Si(110) with an on-top H monolayer (one per top Si) plus an additional 3.2 HF per nm², recoil ejection of SiH2F from the surface, whole SiH2F group kicked along the outward surface normal, 1 Si–Si bond to the surface, group's Si atom 0.95 Å below the topmost atom, 1.25 nm² cell, 0 K; r²SCAN molecular dynamics (remark: not checked against measurements); outward E_kin of SiH2F after escape (estimate for 5.3 eV recoil): 0.34 eV; outward E_kin of SiH2F after escape (estimate for 5.685 eV recoil): 0.83 eV